Calculated properties

Formula & Space group & Case & Method & Remark & Result \\
\hline
alpha-Al2O3 & R-3c & Cl on O's site next to Ga on Al's site, in its lowest form at each charge & DD-r2SCAN & not checked against measurements & defect relaxation volume in charge state +2 at E$_{F}$ = E$_{VBM}$ 16.6 Å³; relaxation volume of the defect with charge +2, electron chemical potential at the CBM 32.7 Å³ \\
surface reaction CO(ad) → C(ad) + O(ad) on Rh(211) with coadsorbed carbon at 5.6 atoms/nm² & - & periodic surface cell of 1.07 square nanometres & r2SCAN+rVV10//rev-vdW-DF2 & the same calculation in rev-vdW-DF2 missed its lab check on clean surfaces' barriers; the surface itself rearranges; the layer has a lower arrangement that the search missed; the layer rearranges into a lower form than its reference; the slab's lower magnetic state isn't used & E$_{TS}$ − E$_{IS}$, with the adsorbed reactant as initial state 2.74 eV; E$_{a}$,rev (from separately adsorbed products) 1.62 eV \\
equilibrium [Ga(H$_{2}$O)$_{6}$]³⁺ + C$_{6}$H$_{6}$NO$_{6}$³⁻ ⇌ [Ga(C$_{6}$H$_{6}$NO$_{6}$)(H$_{2}$O)$_{2}$] + 4 H$_{2}$O in aqueous solution & - & ligand, in any protonation state: nitrilotriacetate & r2SCAN-D4/SMD//B3LYP-D4 with 12 explicit outer waters & the same calculation in ωB97M-V/SMD missed its lab check; the method's mean absolute error on like measurements is 2.9 log units & decadic logarithm of the complexation constant at 25 °C 26.6 \\
hydroxyl-covered wurtzite-type ZnO(0001) bearing 5.6 bridge-bonded OH groups per square nanometer & - & Si atom (in SiH2; bonded to 2 H, and to 2 O of the surface) of reacted SiH2I2 (split into SiH2 (on O) and 2 × I (on Zn)), surface concentration Γ = 0.92 nm⁻² & PBEsol ΔSCF on r2SCAN+rVV10 geometries & not checked against measurements; the slab has an unscreened polarization field; other products may be lower & Si 2p3/2 CLS (reference: Si bonded to 2 H and 2 I in SiH$_{2}$I$_{2}$ gas) -3.37 eV \\
aluminum nitride & No. 186 & O interstitial at an a-type TED, Burgers vector 1/3⟨11-20⟩, line along [0001], glide plane (1-100), core structure: 4 ring, one defect per 10.0 Å of line & HSE06 on r2SCAN geometries & the same calculation in r2SCAN missed its lab check in Si; the clean core has a lower form, which was corrected for; the core shifts or is rebuilt, so it depends on the defects' spacing & binding energy to the dislocation (positive = attractive) for a mid-gap Fermi level, charge state -1 at the core and 0 in the bulk 4.78 eV \\
the gas-phase silylation Cu(iPr-amd) + SiHCl3 → Cu(SiCl3) + HiPr-amd & - & HiPr-amd: N,N'-diisopropylacetamidine, iPr-amd: N,N'-diisopropylacetamidinate & transition-state theory with Eckart tunneling on r2SCAN-D4//ωB97X-D3(BJ) & not checked against measurements; overstated, as the saddle lies below the reactants; the pair may be trapped as a complex & log10 of the high-pressure-limit rate constant (cm³ molecule⁻¹ s⁻¹) at 100 °C -9.6; log10 of the high-pressure-limit rate constant (cm³ molecule⁻¹ s⁻¹) at 200 °C -9.6; log10 of the high-pressure-limit rate constant (cm³ molecule⁻¹ s⁻¹) at 300 °C -9.8; log10 of the high-pressure-limit rate constant (cm³ molecule⁻¹ s⁻¹) at 400 °C -10.4 \\
Si on Hf's site near the interface of HfO2 on Si(001) & - & amorphous HfO$_{2}$ side, 3.1 Å from Si/HfO$_{2}$ interface 1 at the upper Si(001) face, site coordinated to 6 O & DFT-HSE06 & one site in one model & total spin magnetization in charge state 0 0.00 Bohr magnetons; shortest bond length of the Si atom, to O, charge state 0 1.674 Å; IAO partial charge on Si (charge state 0) 1.67 e \\
a-In–Ga–Zn–O with cation ratio In:Ga:Zn = 5:1:6 & - & O atom (bonded to 1 In and 2 Zn; 3.81 Å from the defect) at interstitial H (charge +1; as a hydroxyl; nearest metals Ga at 2.4 Å, In at 2.6 Å, Zn at 2.9 Å, In at 3.1 Å and In at 3.2 Å) & DFT-r2SCAN & not checked against measurements; a learned potential made the glass; without the cell's charged background, about 0.2 eV higher per unit of positive charge; with the core hole its sign may differ & initial-state chemical shift of the O 1s binding energy from its mean in the defect-free film -0.12 eV; initial-state ΔBE(O 1s) vs. the same atom without the defect 0.01 eV \\
cubic scandium(III) oxide & No. 206 & $\mathrm{Ir_{Sc}}$ defect, at the 8a Wyckoff position, CN = 6 (O), d$_{avg}$ = 2.12 Å, Δμ$_{i}$ = 0 for all exchanged species, referenced to the pure elements & DFT-HSE06 & a hybrid suits this metal reservoir poorly; not checked against measurements & ΔE$_{f}$(q = -1) with the Fermi energy at the VBM 12.95 eV; ΔE$_{f}$(q = -3) with the Fermi energy at the VBM 22.72 eV; ΔE$_{f}$(q = -4) with the Fermi energy at the VBM 27.68 eV \\
uncoated RuAl(110) substrate & - & ordered monolayer of the thiol C2H6S (R-SH → RS* + ½ H2, R = ethyl) & rev-vdW-DF2 & not checked against measurements; r2SCAN+rVV10's magnetism here may be an artefact; a small difference, which magnifies errors & energy change per molecule added on taking the packing density from 3.19 to 3.99 per nm² (negative if energy is released) -2.6 eV; energy change per molecule added on taking the packing density from 3.99 to 5.32 per nm² (negative if energy is released) -1.7 eV \\
tantalum hemicarbide & No. 164 & interstitial Cr ($\mathrm{Cr_{i}}$) diffusion & DFT-r2SCAN & - & QTAIM charge of Cr in the ground-state configuration -0.95 e; local magnetic moment on Cr in the most stable configuration 0 Bohr magnetons; relaxation volume in the lowest-energy state 15.6 Å³; d$_{min}$(Cr-Ta) in the lowest-energy configuration 2.35 Å; d$_{min}$(Cr-C) in the lowest-energy configuration 2.41 Å \\
S diffusion along the Σ9 (221)[1-10] symmetric tilt grain boundary in fcc Ir & - & - & DFT-PBEsol & the same calculation in r2SCAN missed its lab check & diffusion barrier of the S_IrV_Ir pair along [1-10] 2.03 eV; diffusion barrier of the S_IrV_Ir pair along [11-4] 2.13 eV; migration energy of the S interstitial or interstitialcy along [1-10] 0.81 eV; migration energy of the S interstitial or interstitialcy along [11-4] 3.70 eV \\
reaction Si2Cl6* → 2 SiCl3* on Si-terminated CoSi2(111) precovered with 1.3 iPr-amd per nm² & - & 1.49 nm² cell, iPr-amd: N,N'-diisopropylacetamidinate & RPBE//rev-vdW-DF2 & only an estimate, as no saddle converged & transition-state energy relative to the gas-phase reactant 3.74 eV \\
TiN & Fm-3m & Os migration by the vacancy mechanism, on Ti's site, paired with a vacancy of Ti & PBEsol on r2SCAN geometries & the same calculation in r2SCAN missed its lab check & diffusion activation energy at constant vacancy concentration 3.43 eV \\
elementary step HCOOH* → COOH* + H* on F-covered Ru(0001) with 11.8 preadsorbed F atoms per nm² & - & periodic surface cell of 1.02 square nanometres & harmonic transition-state theory on RPBE//rev-vdW-DF2 & any barrier to entering the layer is left out & decadic logarithm of the reactive sticking coefficient at 300 °C in the absence of blocking by the layer -17.2 \\
BP (F-43m) with a substitutional selenium concentration of 2.7×10²¹ cm⁻³ (6.25% of the phosphorus sublattice) & - & periodic dopants in the neutral charge state, lattice vectors of the r2SCAN-relaxed undoped host, spin-orbit effects omitted & TASK on r2SCAN geometries & not checked against measurements & free-electron-to-donor ratio n/N$_{D}$ 1 \\
a-In–Ga–Zn–O with cation ratio In:Ga:Zn = 3:1:1 & - & O atom (bonded to 3 In and 1 Zn; 2.91 Å from the defect) at interstitial H (charge +1; as a hydroxyl; nearest metals Zn at 2.4 Å, Zn at 2.4 Å, In at 2.7 Å, In at 2.9 Å and Ga at 3.0 Å) & DFT-r2SCAN & such values missed their lab check; a learned potential made the glass & ¹⁷O QCC (C_Q) -0.98 MHz; η$_{Q}$ 0.43 \\
C-type yttrium(III) oxide & - & $\mathrm{Al_{Y}}$-$\mathrm{Si_{Y}}$, charge 0, spin 1/2, on the Y site with 6 O at a mean 2.28 Å and the Y site with 6 O at a mean 2.28 Å, about C1 symmetry, nucleus: O with 4 Y at 2.22 to 2.37 Å, 2.37 Å from the atom with the most spin & PBEsol on HSE06 geometries & this charge is never the stable one & ¹⁷O isotropic hyperfine coupling constant -15.2 MHz; axial component of the ¹⁷O hyperfine tensor, (A∥ − A$_{iso}$)/2 -2.38 MHz; ¹⁷O quadrupolar coupling constant C$_{Q}$ -0.89 MHz; N↑ − N↓ in the atom's Voronoi cell 0.051 electrons \\
In2O3 (Ia-3) with Tl on 1.56% of the In sites (4.8×10²⁰ cm⁻³) & - & periodic array of neutral dopants, site beside 6 O, at the undoped r2SCAN lattice, site symmetry 2, no spin-orbit coupling & TASK on r2SCAN geometries & not checked against measurements; another form is close in energy, and other methods may prefer it & number of delocalized host-band carriers per dopant atom 0.00 \\
non-crystalline InGaZnO$_{4}$ formed by cooling at 270 kelvin per picosecond & - & In atom (with a share of the trapped electrons; neighbours O at 2.16, 2.28, 2.37 and 2.57 Å; nearest metal Zn at 2.99 Å; 2.62 Å from the defect) at interstitial H (charge -1; as a hydroxyl; nearest metals In at 2.4 Å, In at 2.6 Å, Zn at 2.6 Å, Zn at 2.8 Å and Ga at 2.9 Å) & DFT-r2SCAN & not checked against measurements; a learned potential made the glass; it may ionize in a larger cell; metals trap two of the electrons, and in HSE06 such forms are almost never as stable as charge +1; includes a lasting rearrangement of the glass; without the cell's charged background, about 0.2 eV higher per unit of positive charge; with the core hole its sign may differ & initial-state chemical shift of the In 1s binding energy from its mean in the defect-free film 0.14 eV; initial-state ΔBE(In 1s) vs. the same atom without the defect 0.13 eV \\
GaN (P63mc) with Mn on 2.78% of the Ga sites (1.2×10²¹ cm⁻³) & - & periodic array of neutral dopants, at the undoped r2SCAN lattice, site symmetry 3m, no spin-orbit coupling & DFT-r2SCAN & not checked against measurements & mean position of the majority-spin Mn d level within the valence band, referenced to E$_{v}$ -0.45 eV; bottom of the majority-spin Mn d level in the valence band (above the valence band edge) -0.66 eV; top of the Mn d level in the VB, majority spin, relative to the VBM -0.25 eV; majority-spin Mn d-level occupancy in the VB 100 %; share on Mn of the majority-spin Mn d level in the valence band 33 % \\
H$_{2}$* dissociation to 2 H* on PF$_{3}$/Mo(110) at a coverage of 3.6 PF$_{3}$/nm² & - & periodic surface cell of 1.12 square nanometres & harmonic transition-state theory on RPBE//rev-vdW-DF2 & it may split as it lands & log10 of the forward rate coefficient in s⁻¹ at 200 °C 8.9; log10 of the forward rate coefficient in s⁻¹ at 300 °C 9.6; log10 of the forward rate coefficient in s⁻¹ at 400 °C 10.2 \\
bixbyite In2O3 & Ia-3 & Mo on In's site next to N on O's site, charge +1, spin 1/2, on the In site with 6 O at a mean 2.19 Å, about C1 symmetry, nucleus: In with 6 O at 2.12 to 2.24 Å, 3.95 Å from the atom with the most spin & PBEsol on HSE06 geometries & not a gapped ground state in this method; the isotropic part lacks core polarization & A$_{iso}$(¹¹⁵In) 126 MHz; axial component of the ¹¹⁵In hyperfine tensor, (A∥ − a$_{iso}$)/2 1.36 MHz \\
a-In–Ga–Zn–O with cation ratio In:Ga:Zn = 1:1:4 & - & 18 O atoms (those within 4 Å of the defect) at an O vacancy with one H 3.4 Å away (charge -1; as H on metal; the missing O was bonded to 1 Ga and 2 Zn; the metals nearest to the vacant site are Zn at 1.6 Å, Zn at 1.7 Å, Zn at 2.1 Å, Zn at 2.2 Å and Zn at 3.3 Å) & DFT-r2SCAN & not checked against measurements; a learned potential made the glass; it may ionize in a larger cell; metals trap two of the electrons, and in HSE06 such forms are almost never as stable as charge +1; includes a lasting rearrangement of the glass; without the cell's charged background, about 0.2 eV higher per unit of positive charge & mean initial-state ΔE$_{B}$(O 1s) relative to the same atoms with no defect -0.04 eV \\
O vacancy near the interface of SiO$_{2}$ on Si$_{0.5}$Ge$_{0.5}$(001) at its own lattice constant & - & 3.1 Å from interface 1 in a-SiO$_{2}$, coordinated by 2 Si & DFT-HSE06 & one site in one model & total spin magnetization in charge state +1 1 Bohr magnetons; shortest distance between Si atoms on opposite sides of the vacancy, charge state +1 4.23 Å; Hirshfeld spin on the main spin-bearing atom, Si, q = +1 0.67 Bohr magnetons \\
tantalum disilicide & No. 180 & interstitial P ($\mathrm{P_{i}}$) diffusion, via kick-out of Si by P, along the fastest diffusion direction, [001] & PBEsol + harmonic transition-state theory on rescaled r2SCAN geometries and vibrations & not checked against measurements; one saddle of the network is mostly a move of host atoms, with an assumed prefactor; most of the impurity would be trapped at vacancies, so a measured diffusivity would be lower & log10 diffusivity (m²/s, T = 100 °C) -15.3; log10 diffusivity (m²/s, T = 400 °C) -11.3; log10 diffusivity (m²/s, T = 800 °C) -9.5; activation energy for diffusion from the Arrhenius slope at 400 °C 0.65 eV; base-10 logarithm of the Arrhenius prefactor for diffusion in m²/s at 400 °C -6.4 \\
equilibrium [Ba(C$_{2}$H$_{7}$O$_{7}$P$_{2}$)(H$_{2}$O)$_{6}$]⁺ + H$_{2}$O ⇌ [Ba(C$_{2}$H$_{6}$O$_{7}$P$_{2}$)(H$_{2}$O)$_{7}$] + H⁺ in aqueous solution & - & ligand, in any protonation state: 1-hydroxyethane-1,1-diphosphonate & r2SCAN-D4/SMD//B3LYP-D4 with no outer waters and a literature proton hydration energy & the same calculation in ωB97M-V/SMD missed its lab check; the method's mean absolute error on like measurements is 4.0 log units & −log₁₀ K$_{a}$ (T = 25 °C) 2.4 \\
initially bare cubic TaN(100), then modified (N replaced by O: 10.4 per nm²) & - & recoil ejection of O from the surface, kick along the outward normal to the O atom, which has 2 O-Ta bonds to the surface and is outermost, 0.77 nm² cell at 0 K & r2SCAN molecular dynamics & not checked against measurements & est. post-escape outward K.E. of O (recoil energy 12.5 eV) 3.56 eV \\
hafnon (hafnium orthosilicate) & - & $\mathrm{Cu_{Hf}}$ defect, charge -2, spin 1/2, about C2v symmetry, nucleus: O with 1 Si at 1.62 Å, 1 Cu at 2.06 Å and 1 Hf at 2.19 Å, 2.06 Å from the atom with the most spin, mean of 2 alike & r2SCAN on HSE06 geometries & in a test radical the isotropic part was over 25% off the all-electron value & ¹⁷O isotropic hyperfine coupling constant -53.2 MHz; axial component of the ¹⁷O hyperfine tensor, (A∥ − A$_{iso}$)/2 -9.20 MHz \\
rhodium silicide & No. 62 & $\mathrm{Br_{i}}$ defect, most stable configuration, Br on the site of a displaced Si atom, 6 Rh and 4 Si neighboring Br, host Si left off lattice positions, relative to Br$_{2}$ gas & DFT-r2SCAN & not checked against measurements; the lowest interstitial has a host atom off its site, which may take a high barrier to reach; the small cell strains the interstitial, raising its energy & dissolution energy neglecting zero-point vibrations 5.57 eV; E$_{sol}$ (with ZPE) 5.59 eV \\
gas-phase dissociation SiCl3(iPr-amd) → SiCl3 + iPr-amd & - & iPr-amd: N,N'-diisopropylacetamidinato & PBE0-D3(BJ)//ωB97X-D3(BJ) & not checked against measurements & bond dissociation energy at 0 K 4.14 eV \\
pre-reactive complex for the protonolysis reaction HfCl$_{4}$ + CH$_{3}$SH → Hf(CH$_{3}$S)Cl$_{3}$ + HCl in the gas phase & - & spin-zero state & ωB97X-D3(BJ) & - & H–Cl distance (bond formed in the reaction) 3.31 Å; Mayer bond order for the hydrogen–chlorine bond established in the course of the reaction 0.00 \\